compound; symmetry; method; result
BaCeCs2O4; P2/m; r2SCAN with spin–orbit coupling; "valence spin splitting 0.00 meV; valence spin splitting coefficient α 0.00 eV Å; conduction spin splitting 0.00 meV; conduction spin splitting coefficient α 0.00 eV Å"
F6GaRbSr; P312; r²SCAN; "nearest neighbours (Ga–F) 1.90 Å; nearest neighbours (Sr–F) 2.41 Å; nearest neighbours (Rb–F) 2.84 Å"
KS2Ti; R3m; r²SCAN; "mean Bader charge (K) 0.79 e; mean Bader charge (Ti) 1.74 e; mean Bader charge (S) -1.26 e"
LaLi2O2PrSe2; P4mm; r2SCAN shifted to the HSE06 gap; "refractive index at 589 nm (across c) 2.36; refractive index at 589 nm (along c) 2.28"
Bi2CaMg; P4/nmm; r2SCAN+rVV10; volume 29 Å³ per atom
CrLaOSe2; C2/m; HSE06; calculated least direct gap 1.01 eV
Ba4Cu12Rb6Se13; Im-3; r2SCAN+rVV10; distance to the next valence band 0.00 eV
Al11RuSr; C2/m; r²SCAN; "permittivity at 633 nm (ε1) -13; permittivity at 633 nm (ε2) 32"